Computed values

Calculations on LiDy2Pd5 in I4/mmm with r2SCAN yield a shear modulus of 58 GPa and a Young's modulus of 150 GPa. Calculations on YGe3 in Pm-3m with r2SCAN yield a bulk modulus of 79 GPa. Calculations on a neutral Ga monovacancy (VGa) in GaSc6Te3S2 in C2/m (Ga-rich) with r2SCAN+rVV10 yield a defect formation energy of 2.35 eV. Calculations on Pb8SnGe7F48 in P-1 with PBE0 yield a volume of 16.3 Å³/atom. With r2SCANh, we obtain for Zn16Si8O31Te in P1 a net moment of 0.00 μB/atom. With r2SCAN, we obtain for Hf3N2 in P-3m1 a density of 13.54 g/cm³, an energy above competing phases of 98 meV/atom, a cohesive energy of 7.24 eV/atom and a states at Fermi level of 0.51 per eV per atom. Calculations on Ti4NbBi4 in I4/m with r2SCAN yield a shear modulus of 21 GPa and a Young's modulus of 55 GPa. With r2SCAN, we obtain for AlAuY in Pnma an energy of formation of -0.88 eV/atom. Calculations on the (010) Nb16Ba3O23 surface in Cmmm with the study of adsorption in HSE06 (starting from r2SCAN's structures) yield an adsorption energy of OH by HSE06 of -0.43 eV. With r2SCAN, we obtain for Fe2Al3Si in Fd-3m a largest atomic moment of 1.27 μB, a magnetisation of 0.00 T, a size of the spin polarisation at Fermi level of 0.00 % and a lead of parallel spins over the best other order of -39 meV per magnetic atom. Calculations on the (112) surface of CuAu-I ordered InGaAs2 in P-4m2 with the study of adsorption in HSE06 (starting from r2SCAN's structures) yield an adsorption energy of O by HSE06 of 1.12 eV, an adsorption energy of S by HSE06 of 0.18 eV and an adsorption energy of O less that of S by HSE06 of 0.94 eV. With r2SCAN, we obtain for YNa3Si2O7 in P63 a volume of 13.5 Å³/atom. With G0W0@r2SCAN, with the vacuum from r2SCAN, we obtain for the (11-1) surface of Ba3V4O13 in C2/c an ionisation energy by G0W0 of 7.94 eV and an electron affinity by G0W0 of 2.47 eV. With HSE06, we obtain for thortveitite-type Ca2As2O7 in C2/m a calculated band gap of 5.71 eV. Calculations on the (0001) surface of Li8In3 in R-3m with r2SCAN (remark: on the second side of (0001), next to In and Li) yield an energy of H2's fragments side by side in r2SCAN of -0.66 eV. Calculations on Mn2Se3 in C2/m with r2SCAN yield a bulk modulus of 44 GPa.